Computed values

When orthorhombic YIrSe3 (yttrium iridium selenide) (Cmcm, #63) is calculated with r2SCAN, the volume is 20.6 Å³ per atom.
We ran r2SCAN+rVV10 on trigonal CaTe3 (calcium telluride) (P-3m1, #164) and found that its volume is 32.1 Å³ per atom.
We ran r2SCAN+rVV10 on Sr3Cu4 (R-3m) and found that its volume is 26.7 Å³ per atom.
When orthorhombic Ca3Ti2ON4 (Immm, #71) (no spin) is calculated with r2SCAN+rVV10, the volume is 13.6 Å³ per atom.